Crystal  Space group  System  Functional  Remark  Binding energy E_b (positive values indicate an attractive interaction) [eV]
Ru  P6_3/mmc  substitutional Al-S pair (both on Ru sites), 3.08 Å pair in a 96-site cell, parent sites 2.65 Å apart, 2 host atoms common to both first shells  RPBE on rescaled r²SCAN geometries  the same calculation in r2SCAN missed its lab check on indium's pairs in Cu and Ag; the interaction reaches far, so further shells and periodic images may matter  0.297
Mo  Im-3m  Ni-O pair (Ni on Mo's site and interstitial O), 108-site supercell, 1.95 Å apart, sharing no host neighbours, O beside 5 Mo  PBEsol on rescaled r²SCAN geometries  not checked against measurements; the interaction reaches far, so further shells and periodic images may matter  1.162
Cu  Fm-3m  Ag-B pair (Ag on Cu's site and interstitial B), 108-site supercell, 2.93 Å apart, sharing 3 host neighbours, B beside 6 Cu  RPBE on rescaled r²SCAN geometries  not checked against measurements; the lone B has another site of nearly the same energy  0.080